Computed values

* gaseous AlH(NMe2)2, name: bis(dimethylamido)hydridoaluminium: B2GP-PLYP-D3(BJ)//ωB97X-D3(BJ) (remark: not checked against measurements) adiabatic ionization energy 7.71 eV
* the gas-phase dissociative electron attachment e⁻ + W(CF3)F5 → WF5 + CF3⁻: B2GP-PLYP-D3(BJ)//ωB97X-D3(BJ) (remark: not checked against measurements) thermochemical threshold energy at 0 K 0.09 eV
* interstitial H near the interface of amorphous Al2O3 on amorphous SiO2, 3.5 Å into the amorphous SiO2 from interface 2, bonded to 1 O at charge +1, bonded to 2 Al at charge -1: HSE06 (remark: one site in one model; shallow levels aren't counted; its depth differs with its charge) stable charge with the Fermi level at the VBM of amorphous Al2O3 1 e, stable charge with the Fermi level at the CBM of amorphous Al2O3 -1 e
* the reaction CH3CNCH2* → CH2CNCH2* + H* on Al-terminated θ-CuAl2(001): RPBE//rev-vdW-DF2 (remark: not checked against measurements; the surface itself rearranges) reaction energy (each species adsorbed separately) 0.21 eV
* an isolated pair of neutral C and Si atoms, lowest electronic state found: scalar-relativistic r²SCAN highest occupied orbital energy (1.3 Å apart) -6.95 eV, highest occupied orbital energy (1.4 Å apart) -6.75 eV, highest occupied orbital energy (1.5 Å apart) -6.41 eV
* gas-phase dissociation InBr3(thf) → InBr3 + THF, thf: tetrahydrofuran: PBE0-D3(BJ)//ωB97X-D3(BJ) (remark: not checked against measurements) bond dissociation energy at 0 K 1.04 eV
* adsorbed Cu6 cluster on Si0.5Ge0.5(100)-(2×1) with the dangling bond of each surface dimer atom saturated by one H, unreacted with the surface: HSE06+D3(BJ)//r²SCAN+rVV10 (remark: the same calculation in r2SCAN+rVV10 missed its lab check; a larger cell may hold a lower, longer shape; rests on an intact structure that is metastable against reacting with the surface; the flat form isn't level) energy of the heaped or upright form less the flat-lying form -0.23 eV
* tantalum monoarsenide (TaAs) (space group I4_1md), free-standing wire, 0.6 nm across and running along [110],, 8 atoms per repeat, as Ta4As4, 300 K, current along the wire: PBEsol + non-self-consistent spin-orbit coupling on rescaled r²SCAN geometries (remark: not checked against measurements; partly reconstructed from the ideal cut) ballistic conductance (Fermi level shifted by -0.2 eV) 3.01 G₀, ballistic conductance (Fermi level shifted by -0.1 eV) 3.00 G₀, ballistic conductance (Fermi level shifted by +0.1 eV) 2.99 G₀, ballistic conductance (Fermi level shifted by +0.2 eV) 2.81 G₀